Calculated properties

## TiPd₈Sn₂ [C2/m]
DFT (r2SCAN) results
⟨ε2^inter⟩ (800–2500 nm): 46

## Sc2CoNiAl [Imm2]
DFT (r2SCAN) results
electric field gradient (EFG) Vzz at aluminum nuclei: 3.83 ×10²¹ V/m²
quadrupole asymmetry parameter for aluminum: 0.54
Al quadrupolar coupling magnitude: 13.6 MHz
highest pure quadrupole resonance frequency of aluminum: 3.87 MHz

## Tl(H₂)(SeH) [P2₁/c]
r²SCAN+rVV10 shifted to the HSE06 gap results
refractive index in the long-wavelength limit: 2.31
high-frequency dielectric constant: 5.32
real refractive index (589 nm): 2.51
birefringence Δn at long wavelengths: 0.089
birefringence (λ = 589 nm): 0.122
reciprocal dispersive power: 7.9

## Hf₄MoZn₃ [P4/mmm]
DFT (r2SCAN) results
ε2^inter(3 eV): 18
ε2^inter(5 eV): 8.4